Computed values

We ran PET-OMat-S (machine-learned potential) on lithium hydroselenide in No. 38 (remark: doubtful: it includes the strain energy of another functional's geometry) and found that its enthalpy of formation is -0.56 eV per atom. When barium aluminum sulfide in No. 97 is calculated with DFT-HSE06, the enthalpy of formation is -1.67 eV per atom. When Ga3SbS3 in No. 8 is calculated with DFT-r2SCAN, the enthalpy of formation is -0.59 eV per atom. We ran DFT-r2SCAN on Cu3RhAl4 in Im-3m and found that its enthalpy of formation is -0.47 eV per atom. When CaNa2SbH in No. 123 is calculated with PET-MAD-S 1.6 (machine-learned potential), the enthalpy of formation is -0.71 eV per atom. When Al6Os2FeTi2Hf in No. 44 is calculated with vdW-DF-cx (remark: doubtful: it includes the strain energy of another functional's geometry), the enthalpy of formation is -0.44 eV per atom. We ran DFT-r2SCAN on TaTlCs2Se4 in No. 121 and found that its enthalpy of formation is -1.16 eV per atom. When Sc5Y3O4 in No. 5 is calculated with r2SCAN+D3(BJ)-ATM, the enthalpy of formation is -2.12 eV per atom.